{"formula": "cubic ZnPdSc2", "sg": "#225", "xc": "r2SCAN meta-GGA", "modulus of rigidity (G) [GPa]": 42.2, "Young's modulus [GPa]": 111, "Poisson's ratio (μ)": 0.32, "volumetric mass density [g/cm^3]": 5.98, "modulus of hydrostatic compression [GPa]": 101, "universal elastic anisotropy (A_U)": 0.35}
{"formula": "Sc3GaAl2", "sg": "P4/mmm", "xc": "r2SCAN meta-GGA", "modulus of rigidity (G) [GPa]": 42.5, "Young's modulus [GPa]": 109, "Poisson's ratio (μ)": 0.28, "volumetric mass density [g/cm^3]": 3.77, "modulus of hydrostatic compression [GPa]": 82.1, "universal elastic anisotropy (A_U)": 6.9}
{"formula": "monoclinic Ga2TeSe2", "sg": "#9", "xc": "r²SCAN+rVV10", "modulus of rigidity (G) [GPa]": 22.6, "Young's modulus [GPa]": 55.6, "Poisson's ratio (μ)": 0.23, "volumetric mass density [g/cm^3]": 5.23, "modulus of hydrostatic compression [GPa]": 33.0, "universal elastic anisotropy (A_U)": 0.67}
{"formula": "ErCuS2", "sg": "Pnma", "measured": "ErCuS2 (orthorhombic ErCuS2 type, P212121): density 6 g/cm³ (X-ray density)", "xc": "r2SCAN meta-GGA", "modulus of rigidity (G) [GPa]": 35.1, "Young's modulus [GPa]": 91.9, "Poisson's ratio (μ)": 0.31, "volumetric mass density [g/cm^3]": 6.07, "modulus of hydrostatic compression [GPa]": 80.3, "universal elastic anisotropy (A_U)": 0.30}